DFT results

Formula, Case, Theory, Remark, Segregation energy from a substitutional site in bulk Cu (negative if bound) [eV]
Zn at the fcc Cu Σ19(331)[1-10] symmetric tilt grain boundary, "substituting on the most compressed Cu site, one solute atom per 1.11 nm²", r2SCAN, this method missed its lab check, 0.07